Simulation summary

## Si₀.₅Ge₀.₅(100)-(2×1):H (one H per dimer atom), etch step (*Ge)2(*SiH)Ge• + Cl2(g) → (*Ge)2(*SiH)GeCl + Cl(g) (the dangling bond taking Cl from Cl2), 1.22 nm² surface cell
RPBE//r2SCAN+rVV10 results
remark: not checked against measurements; one random arrangement of the alloy; other bonds change too; without the halogen atom's spin-orbit coupling
E(separated products) − E(separated reactants): -0.85 eV
reaction energy from separated reactants to adsorbed products: -2.17 eV

## the reaction CCCC* → CCC* + C* on Al/Ru-terminated RuAl(110)
RPBE//rev-vdW-DF2 results
remark: not checked against measurements
reaction energy relative to isolated adsorbed species, without coadsorbate interactions: -0.12 eV

## CH₃CH₂I* → CH₃CHI* + H* on acac-precovered Rh(111) (1.9 acac/nm²), 1.57 nm² cell, acac: acetylacetonate
r2SCAN+rVV10//rev-vdW-DF2 results
remark: not checked against measurements; the slab's lower magnetic state isn't used
reaction energy relative to isolated adsorbed species, without coadsorbate interactions: -0.03 eV

## hydroxylated α-cristobalite SiO₂(101) (single silanols, 4.9 OH/nm²), reaction Sn-O-H* + SiH3(NiPr2) → Sn-O-SiH3* + HNiPr2 (next cycle's ligand exchange; following O-H* + SnCl4 → O-SnCl3* + HCl and then O-SnCl3* + H2O → O-SnCl2(OH)* + HCl and then O-SnCl2(OH)* + H2O → O-SnCl(OH)2* + HCl and then O-SnCl(OH)2* + H2O → O-Sn(OH)3* + HCl; the grafted Sn is bonded to one O and one OH of the surface), 1.63 nm² supercell
HSE06-D3(BJ)//r2SCAN+rVV10 results
remark: not checked against measurements; other bonds change too; the starting surface has a lower form
E(separated products) − E(separated reactants): -1.10 eV
reaction energy from isolated reactants to adsorbed products (before desorption): -1.96 eV
energy required to desorb the gaseous product: 0.86 eV

## Si₃H₈* → SiH₃SiH₂* + SiH₃* step on Si-terminated CoSi₂(111) already holding 1.8 PF₃* per nm², surface cell area 1.12 nm²
r2SCAN+rVV10//rev-vdW-DF2 results
remark: not checked against measurements; an adsorbed state may be short-lived
reaction energy relative to isolated adsorbed species, without coadsorbate interactions: -1.70 eV

## SiI₃N(CH₃)₂* → SiI₂N(CH₃)₂* + I* on the Mo/Si-terminated (110) surface of tetragonal MoSi₂
RPBE//rev-vdW-DF2 results
remark: not checked against measurements; an adsorbate has partly split
reaction energy relative to isolated adsorbed species, without coadsorbate interactions: -1.08 eV

## the reaction AlH(CH3)2* → Al(CH3)2* + H* on Al/Rh-terminated RhAl(110) precovered with 3.0 CH2CHCH2 per nm², 1.01 nm² cell
RPBE//rev-vdW-DF2 results
remark: this method puts whole depositions too far uphill
reaction energy relative to isolated adsorbed species, without coadsorbate interactions: -0.18 eV

## AlH₂(N(CH₃)₃)* → AlH(N(CH₃)₃)* + H* on Al-terminated Ni₂Al₃(101̄1)
r2SCAN+rVV10//rev-vdW-DF2 results
remark: this method puts whole depositions too far uphill
reaction energy relative to isolated adsorbed species, without coadsorbate interactions: -0.05 eV